Formula & Symmetry & Case & Functional & Remark & Result \\
\hline
CoZn & P6/mmm & (10-10)-oriented surface, 7.1 Å film & PBE & - & mean nearest-neighbour distance 2.448 angstrom; film thickness measured between the outermost atomic centers 5.198 angstrom; minimum distance between any two atoms 2.412 angstrom \\
CuNi3 & Pm-3m & (111)-oriented surface, 10.1 Å film & PBEsol & - & mean nearest-neighbour distance 2.437 angstrom; film thickness measured between the outermost atomic centers 8.147 angstrom; minimum distance between any two atoms 2.424 angstrom \\
NbSiC2 & P63mc & (10-10)-oriented surface, 13.7 Å film & LDA & - & mean nearest-neighbour distance 1.911 angstrom; film thickness measured between the outermost atomic centers 13.29 angstrom; minimum distance between any two atoms 1.794 angstrom \\
zirconia & - & (100)-oriented film, about 9 Å thick, with Sn for the outermost Zr & PBE & - & mean nearest-neighbour distance 2.090 angstrom; geometric thickness (center to center of the outermost atoms) 7.486 angstrom; substituent–host NN distance in the slab 2.049 angstrom \\
MgZn3O4 & R3m & (11-20)-oriented surface, 4.8 Å film & PBEsol & - & mean nearest-neighbour distance 1.888 angstrom; film thickness measured between the outermost atomic centers 3.269 angstrom; minimum distance between any two atoms 1.843 angstrom \\
manganosite (manganese(II) oxide) & - & (001)-oriented surface, 11.1 Å film & PBE & not the ground state & mean nearest-neighbour distance 2.221 angstrom; film thickness measured between the outermost atomic centers 8.988 angstrom; minimum distance between any two atoms 2.217 angstrom \\
B2 ScAg & Pm-3m & (110) surface, 9.6 Å film & PBEsol & - & mean nearest-neighbour distance 2.827 angstrom; film thickness measured between the outermost atomic centers 7.257 angstrom; minimum distance between any two atoms 2.807 angstrom \\
pyrite-type nickel disulfide & Pa-3 & (001)-oriented surface, 8.3 Å film & PBEsol & - & mean nearest-neighbour distance 2.158 angstrom; film thickness measured between the outermost atomic centers 6.852 angstrom; minimum distance between any two atoms 2.093 angstrom \\
Sb4SeTe5 & Cm & (010)-oriented surface, 6.3 Å film & PBE & - & mean nearest-neighbour distance 2.792 angstrom; film thickness measured between the outermost atomic centers 6.270 angstrom; minimum distance between any two atoms 2.527 angstrom \\
TiW2 & Fmmm & (001)-oriented surface, 6.7 Å film & PBEsol & - & mean nearest-neighbour distance 2.678 angstrom; film thickness measured between the outermost atomic centers 4.340 angstrom; minimum distance between any two atoms 2.678 angstrom \\
WC-type molybdenum phosphide & - & (11-20)-oriented surface, 8.0 Å film & PBEsol & - & mean nearest-neighbour distance 2.400 angstrom; film thickness measured between the outermost atomic centers 6.664 angstrom; minimum distance between any two atoms 2.368 angstrom \\
SnGeTeSe & - & atomically thin sheet & PBEsol & - & mean nearest-neighbour distance 2.672 angstrom; geometric thickness (center to center of the outermost atoms) 3.124 angstrom; unit cell dimension a 6.053 angstrom; cell parameter along the b axis 6.070 angstrom; mean interatomic distance between selenium and its 3 nearest neighbouring atoms 2.695 angstrom; mean interatomic distance between tellurium and its 3 nearest neighbouring atoms 2.934 angstrom \\